Computed values

Formula	Space group	Case	Functional	Remark	Result
Mo2C	Pbcn	-	DFT (LDA)	-	DOS within ~0.4 eV of E_F 0.552 states/eV per atom
W2GeSi3	Aem2, #39	-	vdW-DF-cx	-	DOS within ~0.4 eV of E_F 0.139 states/eV per atom
Pb2Mg	P-6m2, #187	Au-for-Mg substitution, Au doping level: 12.5%	DFT-PBEsol	doubtful	DOS within ~0.4 eV of E_F 0.392 states/eV per atom
GeSi8C3	P3m1	-	GFN1-xTB (tight binding)	-	DOS within ~0.4 eV of E_F 0.213 states/eV per atom
Hf5C2N3	C2/m, #12	-	DFT-r2SCAN	-	DOS within ~0.4 eV of E_F 0.211 states/eV per atom
TaTiSi2	P-6m2, #187	Hf-for-Ta substitution, 1 out of 9	r2SCAN+SOC	-	DOS within ~0.4 eV of E_F 0.458 states/eV per atom
TaNb3S4Se4	P3m1	neutral S interstitial, 36-atom cell	r2SCAN+D3(BJ)	-	DOS within ~0.4 eV of E_F 0.574 states/eV per atom
Al12Mo2WTi	P-1, #2	-	DFT-PBE	-	DOS within ~0.4 eV of E_F 0.324 states/eV per atom
MoTaS3Se	P3m1, #156	In-for-Ta substitution, 1 out of 4	rSCAN	-	DOS within ~0.4 eV of E_F 0.174 states/eV per atom
WHfCN	P3m1, #156	neutral C-site vacancy, 36-atom supercell	RPBE	-	DOS within ~0.4 eV of E_F 0.393 states/eV per atom
Mo2W3Ta	Cm, #8	-	DFT-PBEsol	-	DOS within ~0.4 eV of E_F 0.439 states/eV per atom
GeSi3C3Sn	P3m1, #156	neutral C-site vacancy (next to 1 Si), 32-atom supercell	DFT-PBE	-	DOS within ~0.4 eV of E_F 0.191 states/eV per atom
Ta3Nb	Fm-3m	neutral Ta-on-Nb antisite, 32-atom cell	DFT (LDA)	-	DOS within ~0.4 eV of E_F 1.279 states/eV per atom
AlGa2PSb2	P3m1, #156	neutral Al-site vacancy, 24-atom supercell	DFT-PBEsol	-	DOS within ~0.4 eV of E_F 0.316 states/eV per atom
NiFeP	P-62m, #189	neutral Ni-on-P antisite (next to 6 Fe and 3 Ni), 27-atom supercell	DFT-PBE	-	DOS within ~0.4 eV of E_F 0.774 states/eV per atom; spin polarization near E_F -49.17 %; net spin magnetization integrated over the cell 15.01 Bohr magnetons; maximum atom-resolved spin moment 2.210 Bohr magnetons
Ta2Hf3C5	Immm, #71	B-for-C substitution (next to 2 Hf and 4 Ta), B doping level: 20%	DFT-PBE	-	DOS within ~0.4 eV of E_F 0.217 states/eV per atom
Nb6BiSb	Pm-3	-	DFT-PBEsol	-	DOS within ~0.4 eV of E_F 0.696 states/eV per atom; VRH shear modulus G 80.20 GPa; Hill Young's modulus E_H 209.6 GPa; highest Gamma-point phonon wavenumber of the calculated cell 236.6 cm-1; ΔH_mix relative to Nb3Sb (Pm-3n) and Nb3Bi (Pm-3n) 3.007 meV atom⁻¹; Poisson's ratio (Hill) 0.306
Ta2HfC3	Immm, #71	-	DFT-PBEsol	-	DOS within ~0.4 eV of E_F 0.281 states/eV per atom
MoHfN2	P-6m2, #187	neutral N-site vacancy (next to 3 Hf and 2 Mo), 32-atom supercell	SCAN	-	DOS within ~0.4 eV of E_F 0.429 states/eV per atom
NbWSi4	P-1	-	LAK	-	DOS within ~0.4 eV of E_F 0.235 states/eV per atom
Cd3Ir3Th2La	Amm2, #38	-	TPSS	-	DOS within ~0.4 eV of E_F 0.657 states/eV per atom
VN	P63/mmc, #194	S-for-N substitution, S doping level: 25%	DFT-PBEsol	-	DOS within ~0.4 eV of E_F 0.601 states/eV per atom
Hf2CSn MAX phase	P63/mmc, #194	B-for-C substitution, 1 out of 8	AM05	-	DOS within ~0.4 eV of E_F 0.342 states/eV per atom
Ge2SbGaTe5	P3m1, #156	-	DFT-PBEsol	-	DOS within ~0.4 eV of E_F 0.344 states/eV per atom